{"formula": "Ti4MnCo3", "sg": "Im-3m, cubic", "xc": "DFT (r2SCAN)", "volume [Å³/atom]": 13.2}
{"formula": "MgRu3Sb3", "sg": "P-4, tetragonal", "xc": "r2SCAN+rVV10", "energy of formation [eV/atom]": -0.07}
{"formula": "Ca2Al5F19", "sg": "C2/m, monoclinic", "xc": "DFT (r2SCAN)", "density [g/cm³]": 3.05, "energy above competing phases [meV/atom]": 24, "cohesive energy [eV/atom]": 5.43}
{"formula": "HgCd2BeTe4", "sg": "Pc", "xc": "r2SCAN+rVV10", "density [g/cm³]": 6.32, "energy above competing phases [meV/atom]": 16, "cohesive energy [eV/atom]": 2.56}
{"formula": "Sn2RuSe6", "sg": "C2/m", "xc": "r2SCAN+rVV10", "energy of formation [eV/atom]": -0.30}
{"formula": "BeAl2Sn2N4", "sg": "R-3m, rhombohedral", "xc": "r2SCAN+rVV10", "volume [Å³/atom]": 14.3}
{"formula": "Ag2CuPO4", "sg": "P21/c, monoclinic", "xc": "r2SCAN+rVV10", "computed band gap [eV]": 0.65}
{"formula": "Ba2CuZrN3", "sg": "Pmma, orthorhombic", "xc": "r2SCAN+rVV10", "energy of formation [eV/atom]": -1.05}